clean (110) surface of tungsten, surface W atom (bonded to 10 W, and to Cl and Mo of the adsorbate; level with the adsorbate-free surface's top heavy atom; one of 2 alike) beside reacted MoO2Cl2 (split into ClMoO2 (on W) and Cl (on W)), coverage 0.88 per nm² by r2SCAN+rVV10 (remark: other products may be lower) -> shortest bond length W-W 2.66 Å, longest bond length W-W 3.33 Å, bond length W-Cl (to the adsorbate) 2.64 Å, bond length W-Mo (to the adsorbate) 2.67 Å